First-principles data

When B2H6 on the 2×1 Si(100) surface, each dimer half NH2- and half H-terminated, with the NH2 ends all on one side of the row (adsorbed as the whole molecule, 0.85 per square nanometre) is calculated with ωB97M-V//r2SCAN+rVV10 (remark: not checked against measurements), the adsorption energy (negative if bound) is -0.25 eV.

We ran transition-state theory on ωB97M-V//r2SCAN+rVV10 on the reaction BuSH → SBu* + H* (by S-H scission; BuSH = butanethiol) on amorphous TiO2 film surface with an areal OH density of 4.1/nm² (lateral cell area 1.46 nm², under 10 Pa of gas) (remark: r2SCAN+rVV10 missed its lab check on sticking probabilities; one patch of a glass that a learned potential made; with estimated vibrations) and found that its log10 of the rate constant of the reaction from the adsorbed state in s⁻¹ (250 °C) is 7.6.